Crystal & Symmetry & Functional & Remark & Highest optical phonon frequency at Γ [cm-1] \\
\hline
CrNaSe$_2$ & No. 166 & r2SCAN meta-GGA & without LO-TO splitting & 277 \\
AuS$_3$ScSn & No. 63 & r2SCAN meta-GGA & without LO-TO splitting & 354 \\
AlCs$_6$Sb$_3$ & No. 11 & r2SCAN+rVV10 & without LO-TO splitting & 319 \\
yttrium(III) sulfate (Y$_2$(SO$_4$)$_3$) & No. 60 & r2SCAN meta-GGA & has imaginary modes; without LO-TO splitting & 1274 \\
CrMoO$_4$ & No. 65 & r2SCAN+U & has imaginary modes; without LO-TO splitting & 778 \\
BiFeO$_6$Ta & No. 102 & r2SCAN+U & has imaginary modes; without LO-TO splitting & 780 \\
SrHfO3 & Cmcm & r2SCAN meta-GGA & has imaginary modes; without LO-TO splitting & 824 \\
cubic perovskite lithium barium fluoride & - & r2SCAN meta-GGA & without LO-TO splitting & 379 \\
Al$_3$Fe$_4$Si & No. 123 & r2SCAN meta-GGA & without LO-TO splitting & 399 \\
CdMg$_{30}$O$_{32}$Zn & No. 123 & r2SCAN meta-GGA & without LO-TO splitting & 649 \\
GeNiO$_6$Te & No. 163 & r2SCAN+U & without LO-TO splitting & 744 \\
AuCaIn$_2$ & No. 63 & r2SCAN meta-GGA & without LO-TO splitting & 178 \\
Ca$_2$O$_5$Se$_2$Ti$_2$ & No. 12 & r2SCAN meta-GGA & without LO-TO splitting & 930 \\
AsGeS & No. 52 & r2SCAN+rVV10 & without LO-TO splitting & 416 \\
melilite-type Eu$_2$MnO$_7$Si$_2$ & - & PBEsol+U & without LO-TO splitting & 987 \\
Bi$_2$CaO$_6$Zr & No. 146 & r2SCAN meta-GGA & without LO-TO splitting & 647 \\
AgO$_5$PPd & No. 2 & r2SCAN meta-GGA & without LO-TO splitting & 1005 \\
B$_3$CoV & No. 63 & r2SCAN meta-GGA & without LO-TO splitting & 942 \\
RbBa4Sb3O & I4/mcm & r2SCAN+rVV10 & without LO-TO splitting & 296 \\
Co$_2$H$_3$O$_9$P$_3$Pb & No. 8 & r2SCAN+U & without LO-TO splitting & 2551 \\
Co$_4$Cu$_3$O$_{12}$Y & No. 204 & r2SCAN+U & without LO-TO splitting & 700 \\
P$_2$S$_8$Ti$_3$ & No. 164 & r2SCAN+rVV10 & has imaginary modes; without LO-TO splitting & 458 \\
Ni$_3$O$_8$Zn$_2$ & No. 12 & r2SCAN+U & without LO-TO splitting & 704 \\
BaLaMgNbO$_6$ & No. 216 & r2SCAN meta-GGA & has imaginary modes; without LO-TO splitting & 806 \\